Simulation summary

compound & symmetry & system & theory & remark & highest zone-center phonon frequency [cm⁻¹] \\
\hline
LaH$_2$F & P6/mmm, hexagonal & +1.6% uniaxial strain along [11-20] & DFT (PBEsol) & without LO-TO splitting & 1116 \\
L12 LuAl3 & Pm-3m & - & DFT (PBE) & without LO-TO splitting & 275 \\